DFT results

Within DD-PBE0 on HSE06 geometries, a defect pair of manganese at the gallium position and lithium at the gallium position in GaN (gallium nitride) (charge 0, spin 1, about Cs symmetry, nucleus: Ga with 4 N at 1.93 to 2.02 Å, 3.19 Å from the atom with the most spin) (remark: the isotropic part lacks core polarization) is found to have an isotropic ⁶⁹Ga hyperfine coupling a of 22.7 MHz and an axial ⁶⁹Ga hyperfine coupling b (A∥ = a + 2b) of 1.35 MHz.